Computed values

crystal  symmetry  method  (1/ρ)(dρ/dT) at room temperature [% per K]  electrical resistivity at 77 K [μΩ cm]  electrical resistivity ρ at room temperature of a 8 nm wire oriented along the most favourable of the three axes [μΩ cm]  current-weighted electron mean free path at room temperature [nm]  Drude relaxation time at room temperature [fs]  electronic thermal conductivity from the Wiedemann–Franz law at room temperature [W/mK]
Al2Sr3Si2  Immm, no. 71  DFT (r2SCAN)  0.37  7.9  49  8.5  16  13
PdTeI  P4_2/mmc, no. 131  PBEsol+SOC  0.34  9.7  19  5.0  7.5  16